Simulation summary

r2SCAN + T-matrix and Boltzmann transport run on 4H-SiC (P63mc), interstitial P, 4H polytype, charge +1, no free-carrier scattering, 1e20 defects/cm³, 300 K, relaxation-time approximation (remark: this method missed its lab check on dopants that give free carriers; the defect's scattering is probably a little low) finished: phonon frequency (below which 50% of the heat is carried) = 2.4 THz, phonon mean free path (below which 50% of the heat is carried) = 2100 nm